Calculated properties

The reaction HCOOH → O2CH* + H* (by O-H scission, opening one of the surface's Si-O bonds) on amorphous SiO2 with 4.1 OH per nm² (1.45 nm² cell, gas at 10 Pa) was studied in transition-state theory on rev-vdW-DF2//r2SCAN+rVV10 (remark: this method missed its lab check on sticking probabilities; a lower path may exist; one patch of a glass that a learned potential made; the slab has a lower form; with estimated vibrations), where its base-10 logarithm of the unimolecular rate constant from the adsorbed state in s⁻¹ at 250 °C equals 1.1.